{"formula": "Cs2PaW3O12", "sg": "R-3m", "xc": "r²SCAN", "electronic DOS at the Fermi energy [per eV per atom]": 0.37}
{"formula": "Sr2Au5Ge3", "sg": "Ibam", "xc": "r²SCAN", "maximum ρλ over the transport axes [×10⁻¹⁶ Ω m²]": 32.9}
{"formula": "La3Cu2In3", "sg": "C2/m", "xc": "r²SCAN", "formation energy per atom [eV/atom]": -0.47}
{"formula": "ScRh3", "sg": "Pm-3m", "xc": "r²SCAN", "optical reflectivity R at 450 nm [%]": 54, "optical reflectivity R at 550 nm [%]": 72, "optical reflectivity R at 633 nm [%]": 76, "optical reflectivity R at 650 nm [%]": 77}
{"formula": "Sr2Rh4GeSb3", "sg": "P-4m2", "xc": "r²SCAN", "density of states at the Fermi energy including spin-orbit interaction [per eV per atom]": 0.62}
{"formula": "rosiaite (PbSb2O6)", "xc": "r²SCAN", "hole effective mass in the ab plane [m_0]": 0.93, "m_h* (∥ c) [m_0]": 0.52}
{"formula": "Rb2Pb(CO3)2", "sg": "R-3m", "xc": "r2SCAN shifted to the HSE06 gap + SOC", "n_⊥c (λ = 589 nm)": 1.83, "n (E ∥ c, λ = 589 nm)": 1.65}
{"formula": "La3Y2Ag3", "sg": "Immm", "xc": "r²SCAN", "Ag 4d orbital occupancy per atom": 9.7, "DOS-weighted average of E − E_F over occupied Ag 4d states [eV]": -5.08}
{"formula": "VMo2S4", "sg": "C2/m", "xc": "r²SCAN", "elastic stiffness C44 [GPa]": 86.6, "elastic stiffness C55 [GPa]": 68.8, "elastic stiffness C66 [GPa]": 69.2, "elastic stiffness C15 [GPa]": -25.6, "elastic stiffness C25 [GPa]": 4.6, "elastic stiffness C35 [GPa]": 1.6}
{"formula": "Cd3ZnF8", "sg": "Pm-3m", "xc": "r²SCAN", "electron density-of-states effective mass [m_0]": 0.40, "N_C (300 K) [per cm³]": 6.4e+18, "gap to the next-higher conduction band [eV]": 4.74, "m_h* [m_0]": 2.9, "m*_DOS,h [m_0]": 7.9, "valence-band effective DOS at 300 K [per cm³]": 5.6e+20}
{"formula": "Cs3Tb3PuS8", "sg": "R-3m", "xc": "r2SCAN+rVV10", "electron density-of-states effective mass [m_0]": 6.2, "N_C (300 K) [per cm³]": 3.9e+20, "spacing of the two lowest conduction bands in the spin channel of the CBM [eV]": 0.09, "spin splitting between the conduction band edges [eV]": 1.14, "m_h* [m_0]": 1.9, "m*_DOS,h [m_0]": 2.2}
{"formula": "Ba2HCl2F", "sg": "P4/nmm", "xc": "r²SCAN", "formation energy per atom [eV/atom]": -2.75}
{"formula": "Nb2WMn", "sg": "P4/mmm", "xc": "r²SCAN", "electronic DOS at the Fermi energy [per eV per atom]": 0.51}
{"formula": "PtSnS", "sg": "Pca2_1", "xc": "r²SCAN", "elastic stiffness C44 [GPa]": 57.4, "elastic stiffness C55 [GPa]": 56.0, "elastic stiffness C66 [GPa]": 58.6}
{"formula": "Cu2NiS3", "sg": "Imm2", "xc": "r²SCAN", "volume [Å3/atom]": 16.9}
{"formula": "Ni2PdSb", "sg": "Pmmn", "xc": "r²SCAN", "optical reflectivity R at 450 nm [%]": 44, "optical reflectivity R at 550 nm [%]": 50, "optical reflectivity R at 633 nm [%]": 51, "optical reflectivity R at 650 nm [%]": 52}
{"formula": "Sc3O3Se", "sg": "R-3", "xc": "r2SCAN shifted to the HSE06 gap", "long-wavelength limit of the optical refractive index n_∞": 2.92, "high-frequency dielectric constant ε_∞": 8.53, "refractive index n (λ = 589 nm)": 1.88, "long-wavelength refractive-index anisotropy": 0.084, "optical birefringence at 589 nm": 0.332, "photon energy at which the direct absorption coefficient reaches 1 μm⁻¹ [eV]": 1.38}
{"formula": "PuSb4O12", "sg": "Im-3", "xc": "r2SCAN+U", "oxygen electric field gradient (EFG) asymmetry parameter": 0.49, "magnitude of C_Q(O) [MHz]": 7.33, "highest nuclear quadrupole resonance frequency of oxygen [MHz]": 2.11}
{"formula": "BaSrCoWO6", "sg": "R3m", "xc": "r2SCAN+U", "abs(m_spin) on Co (SOC) [μB]": 2.63}
{"formula": "SrCuAlS3", "sg": "P2_1/m", "xc": "HSE06", "computed minimum direct energy gap [eV]": 2.19, "computed band-gap energy (incl. SOC) [eV]": 2.19}
{"formula": "Mg2SeS", "sg": "R-3m", "xc": "r2SCAN shifted to the HSE06 gap", "long-wavelength limit of the optical refractive index n_∞": 2.32, "high-frequency dielectric constant ε_∞": 5.39, "refractive index n (λ = 589 nm)": 2.41, "long-wavelength refractive-index anisotropy": 0.002, "optical birefringence at 589 nm": 0.003, "Abbe number": 21}
{"formula": "InRhF6", "sg": "C2/m", "xc": "r2SCAN+rVV10", "electron effective mass m_e* at 4° to [10−1] [m_0]": 1.1, "electron effective mass m_e* at 4° to [101] [m_0]": 2.7, "electron effective mass along b [m_0]": 31}
{"formula": "CaCo2O4", "sg": "Cmcm", "xc": "r2SCAN+U", "magnetic moment [μB per atom]": 0.00}
{"formula": "HfNbSnB", "sg": "P-3m1", "xc": "r²SCAN", "mean Bader atomic volume of hafnium [Å3]": 14.2, "mean Bader atomic volume of niobium [Å3]": 14.8, "mean Bader atomic volume of tin [Å3]": 26.6, "mean Bader atomic volume of boron [Å3]": 14.2}
{"formula": "TaCuGe2", "sg": "P4/nmm", "xc": "r²SCAN", "d_NN(Cu–Ge) [Å]": 2.47, "shortest Ge–Ge distance [Å]": 2.60, "d_NN(Ta–Ge) [Å]": 2.71}
{"formula": "CsCeSiSe4", "sg": "P2_12_12_1", "xc": "HSE06", "computed VBM–CBM gap [eV]": 3.07}
{"formula": "Ba5Zr2N6", "sg": "C2/c", "xc": "r²SCAN", "splitting of the top two valence bands [eV]": 0.00}
{"formula": "Cs2NaGdP2", "sg": "Ibam", "xc": "r2SCAN+rVV10", "electron effective mass along the c axis [m_0]": 0.31, "m_e* along a [m_0]": 0.60, "electron effective mass along b [m_0]": 1.1}
{"formula": "CuSnF6", "sg": "C2/c", "xc": "r2SCAN shifted to the HSE06 gap", "principal refractive index at 589 nm (3° from a)": 1.47, "b-axis refractive index at 589 nm": 1.49, "RI at 589 nm (close to the ab-plane normal)": 1.50}
{"formula": "CuInTiTe3", "sg": "P2_1/m", "xc": "r2SCAN+rVV10", "color coordinate L*": 74, "a*": 2, "yellowness (b*)": 5, "C* (CIELAB color)": 5}
{"formula": "Hf2ZnGe", "sg": "P2_1/m", "xc": "r²SCAN", "Zn-site V_zz [×10²¹ V/m²]": 3.62, "zinc electric field gradient (EFG) asymmetry parameter": 0.79, "magnitude of C_Q(Zn) [MHz]": 10.7, "highest nuclear quadrupole resonance frequency of zinc [MHz]": 2.92, "Ge-site V_zz [×10²¹ V/m²]": 1.96, "germanium electric field gradient (EFG) asymmetry parameter": 0.65}
{"formula": "K2AgInF6", "sg": "R-3", "xc": "r²SCAN", "hole effective mass in the ab plane [m_0]": 3.8, "m_h* (∥ c) [m_0]": 4.1}